Calculated properties

| formula | symmetry | case | functional | remark | ΔE_rxn per atom removed (overall reaction) [eV] |
|---|---|---|---|---|---|
| fluorinated α-Al2O3(0001) with 10.2 F/nm² | - | reaction Al* + 3 F* + 3 Sn(acac)2(g) → Al vacancy + Al(acac)3(g) + 3 SnF(acac)(g) at a top Al atom (originally bonded to 3 F and 3 O), on a reconstructed surface, cell area 1.37 nm² | RPBE//r2SCAN+rVV10 | r2SCAN+rVV10 missed its lab check on which materials etch; the starting site has a lower form; the surface has many rebuilt forms, and lower ones may exist | 0.94 |
| fluorinated (111) surface of cubic bixbyite In2O3, 3.4 F atoms/nm² | - | reaction In* + 3 F* + HBr(g) → In vacancy + InF2Br(g) + HF(g) at a top In atom (originally bonded to 3 O and 3 F), 1.78 nm² supercell | HSE06-D3(BJ)//r2SCAN+rVV10 | r2SCAN+rVV10 missed its lab check on which materials etch | 5.19 |
| ScF3 in its bulk form | Pm-3m | etch reaction ScF3(s) + H(Me2amd)(g) → ScF2(Me2amd)(g) + HF(g) (Me2amd = N,N'-dimethylacetamidinate) | r2SCAN+rVV10 | - | 3.66 |
| HfF4 in its bulk form | C2/c | etch reaction HfF4(s) + 2 HCOOH(g) → HfF2(HCOO)2(g) + 2 HF(g) | rev-vdW-DF2//r2SCAN+rVV10 | only r2SCAN+rVV10 has a lab check's verdict | 2.42 |
| AlF3 in its bulk form | R-3c | etch reaction AlF3(s) + HCOOH(g) → AlF2(HCOO)(g) + HF(g) | HSE06-D3(BJ)//r2SCAN+rVV10 | only r2SCAN+rVV10 has a lab check's verdict | 2.79 |
| delta-ZnCl2 (100) | - | reaction Zn* + 2 Cl* + CH4(g) → Zn vacancy + ZnCl(CH3)(g) + HCl(g) at a top Zn atom (originally bonded to 4 Cl), 1.82 nm² supercell | ωB97M-V//r2SCAN+rVV10 | r2SCAN+rVV10 missed its lab check on which materials etch | 3.87 |
| fluorinated monoclinic HfO2(-111), with 18.3 F per nm² | - | reaction Hf* + 4 F* + Hacnac(g) → Hf vacancy + HfF3(acnac)(g) + HF(g) (acnac = 4-iminopent-2-en-2-olate) at a top Hf atom (originally bonded to already come out onto the surface, 6.3 Å from its site, and has 6 F), in a rebuilt form of the surface, 1.31 nm² cell | HSE06-D3(BJ)//r2SCAN+rVV10 | r2SCAN+rVV10 missed its lab check on which materials etch; the surface has many rebuilt forms, and lower ones may exist; the surface is metastable, as it has a lower form | 2.38 |
| LaF3(0001) | - | reaction La* + 3 F* + iPrOH(g) → La vacancy + LaF2(OiPr)(g) + HF(g) at a top La atom (originally bonded to 9 F), 1.33 nm² cell | ωB97M-V//r2SCAN+rVV10 | r2SCAN+rVV10 missed its lab check on which materials etch | 7.13 |
| HfF4(100) slab | - | reaction Hf* + 4 F* + pyridine(g) → Hf vacancy + HfF4(py)(g) (py = pyridine) at a top Hf atom (originally bonded to 6 F), 1.52 nm² supercell | rev-vdW-DF2//r2SCAN+rVV10 | not checked against measurements | 1.63 |
| bulk YF3 | Pnma | etch reaction YF3(s) + HI(g) → YF2I(g) + HF(g) | rev-vdW-DF2//r2SCAN+rVV10 | only r2SCAN+rVV10 has a lab check's verdict | 4.24 |
| bulk LiF | Fm-3m | etch reaction LiF(s) + NMe3(g) → LiF(NMe3)(g) | ωB97M-V//r2SCAN+rVV10 | only r2SCAN+rVV10 has a lab check's verdict | 2.05 |
| GaF3(01-12) with one added GaF3 unit | - | reaction Ga* + 3 F* + 3 Hacac(g) → Ga(acac)3(g) + 3 HF(g) at the added Ga atom (originally bonded to 6 F), 2.01 nm² cell | r2SCAN+rVV10 | this method missed its lab check on which materials etch | 1.72 |
| bulk NiCl2 | R-3m | etch reaction NiCl2(s) + 2 C2H6(g) → Ni(C2H5)2(g) + 2 HCl(g) | HSE06-D3(BJ)//r2SCAN+rVV10 | only r2SCAN+rVV10 has a lab check's verdict | 5.94 |
| ZnF2(110) slab | - | reaction Zn* + 2 F* + TMEDA(g) → Zn vacancy + ZnF2(TMEDA)(g) (TMEDA = tetramethylethylenediamine) at a top Zn atom (originally bonded to 5 F), 1.65 nm² supercell | HSE06-D3(BJ)//r2SCAN+rVV10 | not checked against measurements | 1.82 |
| CuI in its bulk form | F-43m | etch reaction CuI(s) + TMEDA(g) → CuI(TMEDA)(g) (TMEDA = tetramethylethylenediamine) | rev-vdW-DF2//r2SCAN+rVV10 | only r2SCAN+rVV10 has a lab check's verdict | 0.30 |
| ZrF4 in its bulk form | C2/c | etch reaction ZrF4(s) + C2H6(g) → ZrF3(C2H5)(g) + HF(g) | r2SCAN+rVV10 | - | 5.03 |
| MgCl2 in its bulk form | R-3m | etch reaction MgCl2(s) + 2 CF3COOH(g) → Mg(CF3COO)2(g) + 2 HCl(g) | r2SCAN+rVV10 | - | 2.18 |
| SnF4(001) slab | - | reaction Sn* + 4 F* + Si(CH3)3(OCH3)(g) → Sn vacancy + SnF3(OCH3)(g) + SiF(CH3)3(g) at a top Sn atom (originally bonded to 6 F), 1.65 nm² supercell | rev-vdW-DF2//r2SCAN+rVV10 | r2SCAN+rVV10 missed its lab check on which materials etch | 2.95 |
| bulk Co | P63/mmc | etch reaction Co(s) + 2 HCl(g) + TMEDA(g) → CoCl2(TMEDA)(g) + H2(g) (TMEDA = tetramethylethylenediamine) | r2SCAN+rVV10 | - | -1.47 |